Computed values

At the PET-OMat-S (machine-learned potential) level, rhombohedral Rb2AuI (R3m) shows a bulk modulus B0 of 9 GPa.

According to DFT-PBEsol, monoclinic Mg2Cd4TeSSe4 (C2/m) has a bulk modulus B0 of 66 GPa.

At the DFT-HSE06 level, orthorhombic SnSiO4 (Pnc2) shows a bulk modulus B0 of 182 GPa.

At the DFT-HSE06 level, orthorhombic LaCd (Cmcm) shows a bulk modulus B0 of 34 GPa.

At the MACE-MPA-0 (machine-learned potential) level, rhombohedral Mn3Co4Zn (R-3m) shows a bulk modulus B0 of 164 GPa.

At the DFT-PBEsol level, AlGa3P2AsSb (Pmm2) shows a bulk modulus B0 of 72 GPa.

According to PET-OMat-S (machine-learned potential), tetragonal In4GaAs5 (I-4) has a bulk modulus B0 of 50 GPa.

At the rVV10 level, monoclinic Ge2SSe3 (Pm) shows a bulk modulus B0 of 37 GPa.

At the DFT-PBEsol level, trigonal SrLaAg2Ge2 (P-3m1) shows a bulk modulus B0 of 59 GPa.

At the EAM (force field) level, TaW5 (Cmmm) shows a bulk modulus B0 of 288 GPa.

At the DFT (LDA) level, tetragonal KNaHgTe2 (I-4m2) shows a bulk modulus B0 of 24 GPa.

At the DFT-r2SCAN level, orthorhombic BaAg2As4 (Fddd) shows a bulk modulus B0 of 36 GPa.

According to PET-OMAD-S (machine-learned potential), orthorhombic Ca2IrSi (Amm2) has a bulk modulus B0 of 58 GPa.

At the PET-OMat-S (machine-learned potential) level, hexagonal Ta2Ti2MoP5 (P-6m2) shows a bulk modulus B0 of 165 GPa.

At the MACE-MPA-0 (machine-learned potential) level, monoclinic ScIn2AlO6 (C2/m) shows a bulk modulus B0 of 162 GPa.

At the PET-MAD-S 1.6 (machine-learned potential) level, Au2CuZn4 (R-3m) shows a bulk modulus B0 of 97 GPa.

According to PET-OMAD-S (machine-learned potential), orthorhombic TiVW2N4 (Amm2) has a bulk modulus B0 of 330 GPa.

According to DFT-HSE06, ScSbSe (I4/mmm) has a bulk modulus B0 of 78 GPa.

According to DFT-PBEsol, NbTiN2 (Pmc21) has a bulk modulus B0 of 301 GPa.

According to PET-OMAD-S (machine-learned potential), Ti4PtZn (Cmmm) has a bulk modulus B0 of 135 GPa.

At the DFT-PBEsol level, monoclinic CoPtAl2 (P21) shows a bulk modulus B0 of 180 GPa.

According to PBEsol+D3(BJ), tetragonal Cs2AlH5 (P4/mmm) has a bulk modulus B0 of 23 GPa.

According to MACE-MPA-0 (machine-learned potential), Ca4Zr3PbO12 (Im-3m) has a bulk modulus B0 of 151 GPa.

At the DFT-PBEsol level, BaMgSe2O6 (R-3) shows a bulk modulus B0 of 61 GPa.